First-principles data

At the PBEsol on HSE06 geometries level, an Ir-on-Al substitution in sapphire (aluminum(III) oxide) (charge -1, spin 1/2, about C1 symmetry, nucleus: Ir with 6 O at 2.04 to 2.27 Å, part of the defect and with the most spin) (remark: transition-metal guests' couplings missed their lab check; the orbital term is left out, and may be large; the isotropic part lacks core polarization) shows an anisotropic ¹⁹³Ir hyperfine constant b (A∥ = a + 2b) of 22.4 MHz.